First-principles data

OH-terminated amorphous SiO<sub>2</sub> (4.1 OH nm⁻²), reaction O-H* + SiI4 → O-SiI3* + HI (first ligand exchange), computational cell spanning 1.45 nm^2
functional: HSE06-D3(BJ)//r2SCAN+rVV10
remark: one patch of a glass that a learned potential made
slab LUMO energy relative to vacuum after the reaction step (any gaseous product removed): -2.66 eV